{"formula": "reaction MoCpN(CO)2* → MoCpN(CO)* + CO* on Mo(110)", "xc": "RPBE//rev-vdW-DF2", "activation barrier from the adsorbed reactant [eV]": 0.98}
{"formula": "CCHCHCHCHC* dissociation to CCHCHCCHC* + H* at the (10-11) surface of ruthenium", "xc": "RPBE//rev-vdW-DF2", "activation barrier from the adsorbed reactant [eV]": 0.27}
{"formula": "reaction Ti(CH3)2(Cp)* → Ti(CH3)(Cp)* + CH3* on Al-terminated Al3Ti(110)", "xc": "RPBE//rev-vdW-DF2", "activation barrier from the adsorbed reactant [eV]": 0.06}
{"formula": "reaction Ti(CH3CH(CH3)OH)(CH3CH(CH3)O)3(NH2)* → Ti(CH3CH(CH3)O)3(NH2)* + CH3CH(CH3)OH* on N/Ti-terminated TiN(100)", "xc": "optB88-vdW//rev-vdW-DF2", "remark": "the same calculation in rev-vdW-DF2 missed its lab check", "activation barrier from the adsorbed reactant [eV]": 0.65}
{"formula": "elementary step SiH2F* + * → SiH2* + F* on C54-TiSi2(111) with Si termination", "xc": "r²SCAN+rVV10//rev-vdW-DF2", "remark": "the same calculation in rev-vdW-DF2 missed its lab check", "activation barrier from the adsorbed reactant [eV]": 0.40}
{"formula": "transfer of one nitrogen atom from adsorbed MoONCl2 to the Mo/N-terminated β-Mo2N(001) surface to leave adsorbed MoOCl2", "xc": "rev-vdW-DF2", "remark": "this method missed its lab check", "activation barrier from the adsorbed reactant [eV]": 1.73}
{"formula": "B–N bond scission of BN* to B* + N* over Rh(211)", "xc": "r²SCAN+rVV10//rev-vdW-DF2", "remark": "the same calculation in rev-vdW-DF2 missed its lab check; the slab's lower magnetic state isn't used", "activation barrier from the adsorbed reactant [eV]": 1.22}
{"formula": "COOH* dissociation to CO2* + H* at the (111) surface of nickel", "xc": "r²SCAN+rVV10//rev-vdW-DF2", "remark": "the same calculation in rev-vdW-DF2 missed its lab check", "activation barrier from the adsorbed reactant [eV]": 1.05}
{"formula": "H elimination from adsorbed cyclo[CH(CH2CH3)CH2CH2CH2CH2] to adsorbed cyclo[C(CH2CH3)CH2CH2CH2CH2] plus adsorbed H on the Si-terminated NiSi2(111) surface", "xc": "rev-vdW-DF2", "remark": "this method missed its lab check", "activation barrier from the adsorbed reactant [eV]": 1.55, "energy of the transition state relative to the gas-phase reactant [eV]": 1.02}
{"formula": "reaction AlH3(N(CH3)3)* → AlH2(N(CH3)3)* + H* on Al/Sc-terminated Al3Sc(111) precovered with 16.4 Al per nm²", "case": "cell cross-section 1.16 nm^2", "xc": "RPBE//rev-vdW-DF2", "remark": "the surface itself rearranges; the barrier may be too high, as the path starts above the reactants' lowest state", "activation barrier from the adsorbed reactant [eV]": 0.56}
{"formula": "CH2C(O)O(a) → CH2(a) + CO2(a) on the cobalt (0001) surface", "xc": "RPBE//rev-vdW-DF2", "activation barrier from the adsorbed reactant [eV]": 0.68}
{"formula": "cleavage of adsorbed IrO(chd) into surface-bound IrO and chd fragments on Ir(211)", "case": "chd: 1,3-cyclohexadiene", "xc": "r²SCAN+rVV10//rev-vdW-DF2", "remark": "the same calculation in rev-vdW-DF2 missed its lab check; DFT didn't follow the whole path", "activation barrier from the adsorbed reactant [eV]": 0.08}
{"formula": "SiClOH* dissociation to OH* + SiCl* on Si-terminated MoSi2(112) (tetragonal phase)", "xc": "r²SCAN+rVV10//rev-vdW-DF2", "remark": "the same calculation in rev-vdW-DF2 missed its lab check; the surface itself rearranges", "activation barrier from the adsorbed reactant [eV]": 0.49}
{"formula": "the reaction CH2CCH* → CH2C* + CH* on Al-terminated θ-CuAl2(001)", "xc": "RPBE//rev-vdW-DF2", "activation barrier from the adsorbed reactant [eV]": 1.73}
{"formula": "CH3CHNHCH3* dissociation to CH3CNHCH3* + H* on the NiSi(111) surface exposing both Ni and Si", "xc": "RPBE//rev-vdW-DF2", "remark": "the barrier may be too low, as DFT didn't follow the whole path", "activation barrier from the adsorbed reactant [eV]": 1.06}
{"formula": "splitting of chemisorbed AlF3 into adsorbed AlF2 and a fluorine adatom on Al-terminated Al3Ta(110)", "xc": "RPBE//rev-vdW-DF2", "remark": "the top lies below the separated reactants or products", "activation barrier from the adsorbed reactant [eV]": 0.73, "energy of the transition state relative to the gas-phase reactant [eV]": -1.08}